Simulation summary

1. an O vacancy with added 2 H near the interface of amorphous Al2O3 on amorphous InGaZnO4, 5.1 Å into the amorphous Al2O3 from interface 1: HISS (remark: one site in one model; a nearby site is lower; a lower state of another sort isn't counted; a lower structure may be missing; the passivant doesn't stay bonded at the defect; not checked against measurements) binding energy (positive if bound) relative to 2 free H atoms (Fermi level at the VBM of amorphous InGaZnO4) 11.08 eV, binding energy (positive if bound) relative to 2 free H atoms (Fermi level at mid-gap of amorphous InGaZnO4) 7.53 eV